Simulation summary

According to r2SCAN+rVV10, Rb4La3CeSe8 (space group R-3m, no. 166) (at 600 K) has a frequency below which phonons contribute 50% of κ_L of 48 cm^-1 and a frequency below which phonons contribute 90% of κ_L of 98 cm^-1.
According to r2SCAN, Mn2P2S7 (space group C2, no. 5) (at 600 K) has a phonon frequency below which 50% of the heat is carried for a grain size of 100 nm of 36 cm^-1 and a phonon frequency below which 90% of the heat is carried for a grain size of 100 nm of 106 cm^-1.